Simulation summary

compound, symmetry, method, net magnetic moment [μB/atom]
Li2(NH2)Br, Pmmn, HSE06+D3, 0.00
Si2O3F2, Fdd2, r2SCAN+rVV10, 0.00
YRh4B, P6/mmm, r2SCAN, 0.00
Li2CeIBr5, Cm, r2SCAN+rVV10, 0.00
ScBrCl4, C2/c, r2SCAN+rVV10, 0.00
LaBrCl, I4mm, r2SCAN+rVV10, 0.00
BaGaO(BO3), P3, r2SCAN, 0.00
SrPd, Fm-3m, r2SCAN, 0.00
sodium iron trifluoride (NaFeF3), Cc, r2SCAN+U, 0.00
W3MoC4, P-6m2, r2SCAN, 0.00
LaPtGe, P-6m2, r2SCAN, 0.00
RbLu2F7, Cccm, r2SCAN, 0.00
CsYS2, P63/mmc, r2SCAN, 0.00
V3RhH, P42/mmc, r2SCAN+rVV10, 0.00
VB3, P6/mmm, r2SCAN, 0.00
KLi3TiS4, P-43m, r2SCAN+rVV10, 0.00
YZrN2, R-3m, r2SCAN, 0.00
Sr3SnTe4, Fmm2, r2SCAN+rVV10, 0.00
zirconium(IV) bromide (ZrBr4), P2/c, HSE06+D3, 0.00
Rb2(NO2)Cl, Pmn21, HSE06+D3, 0.00
monoclinic yttrium sesquioxide, -, r2SCAN, 0.00
Ge2TeSe, R3m, rev-vdW-DF2, 0.00
cubic perovskite CsHgF3, Pm-3m, r2SCAN, 0.00
antiperovskite MgNi3C, -, PBEsol, 0.00